Formula & Space group & Case & Method & Remark & Result \\
\hline
Pd₄In₃Sn₃ & Pm & - & OFR2 & doubtful: it includes the strain energy of another functional's geometry & energy relative to the P2/c ordering -4.162 meV atom⁻¹ \\
FeIr8 & I4/mmm & +3% biaxial strain in the (001) plane, other dimensions held & HSE & - & calculated band gap Eg 0.00 eV \\
MgCdHg₂Se₄ & P1̄ & biaxial ε∥ = +1.2%, (010) plane & r²SCAN & - & cell length a 4.679 Å; lattice parameter b 6.997 Å; c 13.61 Å; D_calc 6.499 g/cc; average nearest-neighbor distance ⟨dNN⟩ 2.530 Å; minimum first-shell coordination distance d_min of Hg 2.494 Å \\
Sc₅Sb₄Te & I4/m & - & HSE & - & formation energy -1.20 eV per atom \\
Cs2HAuI6 & I4/mmm & - & r²SCAN & - & atomic volume 41.7 Å^3/atom \\
In₆P₃BiSb₂ & P3m1 & - & r²SCAN & - & formation energy -0.20 eV per atom \\
LiVTe₂ & P6̄m2 & - & r²SCAN & - & formation energy -0.49 eV per atom \\
mercury(II) cyanamide (HgCN₂) & R3̄m & - & B3PW91 & - & calculated min. direct gap 2.540 eV \\
Zr₃CoBi & P2₁/m & - & HSE & - & atomic volume 21.0 Å^3/atom \\
cadmium selenide (CdSe) & Fm3̄m & sheared by +5.4% between the [110] and [001] axes & r²SCAN & - & E_strain 6.477 meV atom⁻¹; τ 1.659 GPa; average Fermi velocity 3.070 10⁵ m/s \\
BeHg2Te3 & Cmc21 & - & DD-r²SCANH & - & strong optical absorption onset E_onset at 10 μm⁻¹ 2.208 eV; reflectance at 589 nm 34.32 %; real part of the complex refractive index at 589 nm 3.792; extinction coefficient k at 589 nm 0.360; real part of the complex refractive index at 193 nm 1.727; extinction coefficient k at 193 nm 2.323 \\
neptunium disilicide (NpSi₂) & C2/c & biaxial ε∥ = +1.5%, (001) plane & HSE & - & net magnetization 0.00 μ_B/atom \\